Simulation summary

1. Mo(N(CH3)2)4 adsorbed on Mo(321) precovered with 3.0 N(CH3)2 per nm², in-plane cell area 1.67 nm²: rev-vdW-DF2 (remark: this method missed its lab check on clean surfaces; an adsorbed state may be short-lived) change in adsorption energy relative to the clean surface (positive = weaker binding) 2.30 eV
2. Al(C2H5)3 on Al3Sc(111) with mixed Al/Sc termination and a Me-amd precoverage of 2.5 per nm², 2.03 nm² cell, Me-amd: N,N'-dimethylacetamidinate: RPBE//rev-vdW-DF2 (remark: the same calculation in rev-vdW-DF2 missed its lab check on clean surfaces; the layer rearranges into a higher form than its reference, and a lower one may exist; the clean surface's cell may differ in width) change in adsorption energy relative to the clean surface (positive = weaker binding) 1.06 eV
3. Rh(CH2CHCH2)(CO)2 adsorbed on Rh(211) precovered with 7.5 O per nm², 1.07 nm² cell: optB88-vdW//rev-vdW-DF2 (remark: the same calculation in rev-vdW-DF2 missed its lab check on clean surfaces; the layer rearranges into a higher form than its reference, and a lower one may exist; it binds differently on the clean surface) change in adsorption energy relative to the clean surface (positive = weaker binding) 1.88 eV
4. H2O adsorbate on Ir(111) predosed with 1.9 hfac per square nanometre, 1.61 nm² cell, hfac: hexafluoroacetylacetonate: r2SCAN+rVV10//rev-vdW-DF2 (remark: the same calculation in rev-vdW-DF2 missed its lab check on clean surfaces; the layer rearranges into a higher form than its reference, and a lower one may exist; the clean surface's cell may differ in width) change in adsorption energy relative to the clean surface (positive = weaker binding) -0.49 eV
5. Co(iPr-amd)2 adsorbed on Co/Si-terminated CoSi(100) precovered with 5.1 Cl per nm², 1.56 nm² cell, iPr-amd: N,N'-diisopropylacetamidinate: rev-vdW-DF2 (remark: this method missed its lab check on clean surfaces; includes a transfer of charge that depends on the cell, and is probably overstated; close to its periodic image, so may depend on the cell's size; it binds differently on the clean surface) change in adsorption energy relative to the clean surface (positive = weaker binding) 2.63 eV
6. Co(CO)4 adsorbed on Si-terminated CoSi2(111) precovered with 8.1 Cl per nm², 1.12 nm² cell: RPBE//rev-vdW-DF2 (remark: the same calculation in rev-vdW-DF2 missed its lab check on clean surfaces; the surface itself rearranges; it binds differently on the clean surface) change in adsorption energy relative to the clean surface (positive = weaker binding) 0.75 eV
7. SiHI2 on N(CH3)2-covered, Si-terminated TaSi2(10-12) (N(CH3)2 coverage 3.9 nm⁻²), in-plane cell area 1.53 nm²: rev-vdW-DF2 (remark: this method missed its lab check on clean surfaces; the layer rearranges into a higher form than its reference, and a lower one may exist; an adsorbed state may be short-lived) change in adsorption energy relative to the clean surface (positive = weaker binding) 1.11 eV
8. AlI3 on Al/Co-terminated CoAl(110) with 3.3 preadsorbed I atoms/nm², in-plane cell area 0.91 nm²: r2SCAN+rVV10//rev-vdW-DF2 (remark: the same calculation in rev-vdW-DF2 missed its lab check on clean surfaces; an adsorbate has partly split; it may split as it lands; a ligand has nearly left the adsorbed molecule; the slab's lower magnetic state isn't used) change in adsorption energy relative to the clean surface (positive = weaker binding) 0.97 eV
9. AlH(CH3)2_ad on the RhAl(110) facet terminated by both Al and Rh and already bearing PF3 at a surface density of 3.0 nm⁻², in-plane cell area 1.01 nm²: optB88-vdW//rev-vdW-DF2 (remark: the same calculation in rev-vdW-DF2 missed its lab check on clean surfaces; a bond is so stretched that an adsorbate may be little more than its pieces) change in adsorption energy relative to the clean surface (positive = weaker binding) 0.20 eV
10. RuCp2 adsorbed on Ru(10-15) precovered with 1.8 (Cp) per nm², 1.69 nm² cell: RPBE//rev-vdW-DF2 (remark: the same calculation in rev-vdW-DF2 missed its lab check on clean surfaces; an adsorbate's ring lies on the surface, and has nearly left its metal; an adsorbed state may be short-lived; it binds differently on the clean surface) change in adsorption energy relative to the clean surface (positive = weaker binding) 1.25 eV
11. Ni(CH2CHCH)_ad on the NiAl(110) facet terminated by both Al and Ni and already bearing Al(CH3) at a surface density of 6.4 nm⁻², in-plane cell area 0.94 nm²: rev-vdW-DF2 (remark: this method missed its lab check on clean surfaces; the layer rearranges into a higher form than its reference, and a lower one may exist; an adsorbed state may be short-lived; it binds differently on the clean surface) change in adsorption energy relative to the clean surface (positive = weaker binding) 0.31 eV
12. TaI5 adsorbed on Al-terminated Al3Ta(110) precovered with 5.7 I per nm², in-plane cell area 1.4 nm²: RPBE//rev-vdW-DF2 (remark: the same calculation in rev-vdW-DF2 missed its lab check on clean surfaces; an adsorbed state may be short-lived; it binds differently on the clean surface) change in adsorption energy relative to the clean surface (positive = weaker binding) 1.51 eV
13. NbCl5 on N(CH3)2-covered, Si-terminated NbSi2(10-12) (N(CH3)2 coverage 3.3 nm⁻²), in-plane cell area 1.53 nm²: rev-vdW-DF2 (remark: this method missed its lab check on clean surfaces; the layer rearranges into a higher form than its reference, and a lower one may exist; it may split as it lands; the search may have missed a lower arrangement of the layer) change in adsorption energy relative to the clean surface (positive = weaker binding) 1.03 eV
14. SiH3N(CH3)2 adsorbed on the Ni/Si-terminated (111) surface of NiSi at an acetylacetonate precoverage of 1.9 nm⁻², 1.54 nm² cell, acac: acetylacetonate: rev-vdW-DF2 (remark: this method missed its lab check on clean surfaces; an adsorbed state may be short-lived; it may split as it lands; the clean surface's cell may differ in width; it binds differently on the clean surface) change in adsorption energy relative to the clean surface (positive = weaker binding) 0.73 eV
15. atomic H adsorbed on Al-terminated θ-CuAl2(001) precovered with 2.2 hfac per nm², 1.83 nm² cell, hfac: hexafluoroacetylacetonate: r2SCAN+rVV10//rev-vdW-DF2 (remark: the same calculation in rev-vdW-DF2 missed its lab check on clean surfaces; the layer rearranges into a lower form than its reference; the search may have missed a lower arrangement of the layer; the clean surface's cell may differ in width) change in adsorption energy relative to the clean surface (positive = weaker binding) -0.27 eV
16. SiH adsorbed on Si-terminated Mo3Si(110) precovered with 8.9 C per nm², in-plane cell area 1.35 nm²: optB88-vdW//rev-vdW-DF2 (remark: the same calculation in rev-vdW-DF2 missed its lab check on clean surfaces; the surface itself rearranges; the layer rearranges into a higher form than its reference, and a lower one may exist; an adsorbed state may be short-lived; may include a further rebuilding of the surface) change in adsorption energy relative to the clean surface (positive = weaker binding) 0.64 eV
17. Si3H8 adsorbed on Si-terminated C54-TiSi2(111) precovered with 4.4 CH3CH(CH3)O per nm², 1.36 nm² cell: rev-vdW-DF2 (remark: this method missed its lab check on clean surfaces; the surface itself rearranges; the layer rearranges into a lower form than its reference; an adsorbed state may be short-lived; it may split as it lands; the search may have missed a lower arrangement of the layer; it binds differently on the clean surface) change in adsorption energy relative to the clean surface (positive = weaker binding) 0.47 eV
18. SiH2I on Si-terminated tetragonal WSi2(112) with 4.8 CH3 nm⁻² preadsorbed, in-plane cell area 1.24 nm²: rev-vdW-DF2 (remark: this method missed its lab check on clean surfaces; the surface itself rearranges; an adsorbed state may be short-lived) change in adsorption energy relative to the clean surface (positive = weaker binding) 0.57 eV
19. SiH2I on Ni-terminated δ-Ni2Si(100) (b < a < c setting) with 2.9 CH2CHCH2 nm⁻² preadsorbed, in-plane cell area 1.05 nm²: r2SCAN+rVV10//rev-vdW-DF2 (remark: the same calculation in rev-vdW-DF2 missed its lab check on clean surfaces; a pose with a barely broken bond is lower; an adsorbed state may be short-lived) change in adsorption energy relative to the clean surface (positive = weaker binding) 1.34 eV
20. SiH2CH3 on Si-terminated tetragonal MoSi2(112) with 2.4 (CH3)3CN nm⁻² preadsorbed, in-plane cell area 1.65 nm²: r2SCAN+rVV10//rev-vdW-DF2 (remark: the same calculation in rev-vdW-DF2 missed its lab check on clean surfaces; the clean surface's cell may differ in width) change in adsorption energy relative to the clean surface (positive = weaker binding) 0.55 eV
21. CH2 adsorbed on Si-terminated PtSi(011) (axes b < a < c) precovered with 3.8 CH3 per nm², in-plane cell area 1.58 nm²: r2SCAN+rVV10//rev-vdW-DF2 (remark: the same calculation in rev-vdW-DF2 missed its lab check on clean surfaces; an adsorbed state may be short-lived) change in adsorption energy relative to the clean surface (positive = weaker binding) -0.06 eV